PBEsol predicts that LaAg2ZnIn intermetallic (Cmcm) has an average distance from In to its 5 nearest neighbors of 2.707 angstrom.